First-principles data

| formula | case | method | remark | change in specific resistance relative to the clean grain boundary [fΩ m²] | RA product [fΩ m²] | ⟨R⟩, average electron reflection probability [%] | Landauer conductance per unit area [×10¹⁵ S/m²] |
|---|---|---|---|---|---|---|---|
| fcc Ir Σ5(001) twist GB with Si solute | substitutional at Ir site, 2.71 solute atoms/nm² | LAK + Landauer transport | the same calculation in r2SCAN missed its lab check on pure metals' clean boundaries; may not be converged | 0.087 | 0.711 | 58.6 | 0.8246 |